orthorhombic Pb₄Zr₂HfTiO₁₂ (No. 38) / B3LYP (remark: doubtful: it includes the strain energy of another functional's geometry) / enthalpy of mixing ΔH_mix from the Pmm2 end members Pb₂ZrTiO₆ and Pb₂ZrHfO₆ 7.363 meV per atom